Simulation summary

| Compound | Space group | System | Functional | Remark | Result |
|---|---|---|---|---|---|
| Li2Bi2O2SSe | P4mm | - | HSE06+D3(BJ) | - | calculated band gap 2.1 eV |
| Ge5SSe3Te | R3m | at 6 GPa | hybrid DFT (HSE06) | - | calculated smallest direct gap 0.366 eV |
| Ni5Pb | R32, rhombohedral | - | PBEsol+DMFT | - | largest lasting moment of a d shell in the paramagnet 0.223 μB; largest instantaneous moment of a d shell 1.008 μB; mass enhancement of the quasiparticles 1.966 |
| BaMgAu2Zn | I-4m2, tetragonal | - | hybrid DFT (HSE06) | - | calculated band gap 0.0 eV |
| ZrPtAg | I4mm | - | hybrid DFT (HSE06) | - | volume 18 Å³ per atom |
| ordered Mg0.5Cd0.5Se | P-4m2, tetragonal | - | hybrid DFT (HSE06) | doubtful: it includes the strain energy of another functional's geometry | energy of mixing from MgSe and CdSe in the F-43m structure 1.256 meV/atom |
| ZnSnPAs | R3m | - | hybrid DFT (HSE06) | - | volume 24 Å³ per atom |
| Ga2B4As3Sb3 | P3m1, trigonal | +2% biaxial strain in the (0001) plane | hybrid DFT (HSE06) | - | volume 19 Å³ per atom |
| Rb2Ag2SeTe | P-6m2, hexagonal | - | N12 | - | lowest optical phonon at the zone centre (negative if imaginary) 34.04 cm⁻¹ |
| Cd4Mg3Se2Te5 | R3m, rhombohedral | - | PET-MAD-S 1.6+D3(BJ) (machine-learned potential) | - | bulk modulus 41 GPa |
| NaAgLiRhH6 | F-43m | - | PET-OMAD-S (machine-learned potential) | doubtful: the cell and its end members may not have kept one structure | energy of mixing from Na2LiRhH6 and Ag2LiRhH6 in the Fm-3m structure -7.513 meV/atom |
| BeS | P-3m1, trigonal | -1% biaxial strain in the (0001) plane | DD-PBE0 | - | calculated smallest direct gap 6.526 eV |
| Rb2HgBi | Cmcm | - | DFT (PBEsol) | - | volume 40 Å³ per atom |
| Ag3PS4 | Pmn21, orthorhombic | +1% biaxial strain in the (001) plane | hybrid DFT (HSE06) | - | longest distance from P to its first shell of neighbours 2.066 Å; strain normal to the (001) plane -0.872 % |
| TaNiAs | P-62m | - | MACE-MPA-0 (machine-learned potential) | - | volume 14 Å³ per atom |
| TaOs2In | Fm-3m | - | DFT (r2SCAN) | - | lowest optical phonon at the zone centre (negative if imaginary) 135.5 cm⁻¹ |
| GaAlNAs | P3m1, trigonal | - | DFT (LDA) | - | density of states within about 0.2 eV of the Fermi level 0.072 states/eV per atom |
| Nb2Mo4IrGa | Pm, monoclinic | - | DFT (LDA) | doubtful: it includes the strain energy of another functional's geometry | energy of formation -0.2 eV per atom |
| NaMgIrH6 | F-43m | - | hybrid DFT (HSE06) | - | calculated smallest direct gap 5.087 eV |
| Mn3HgTe4 | R3m | - | MACE-MPA-0 (machine-learned potential) | not the ground state | lowest optical phonon at the zone centre (negative if imaginary) 24.43 cm⁻¹ |
| LaSc3S4 | Pm-3m, cubic | +1.5% biaxial strain in the (001) plane, other dimensions held | hybrid DFT (HSE06) | without LO-TO splitting | top optical phonon 385 cm⁻¹ |
| HfIrAgSn | I-4m2, tetragonal | - | PET-OMAD-S (machine-learned potential) | doubtful: it relaxed to a cell whose proportions differ from the given one's by over 8%; without LO-TO splitting | top optical phonon 150 cm⁻¹ |
| In3Al3P5Sb | Cm | - | PET-OMat-S (machine-learned potential) | - | volume 25 Å³ per atom |
| BeMg3SeS3 | Cm, monoclinic | - | DFT (r2SCAN) | - | volume 21 Å³ per atom |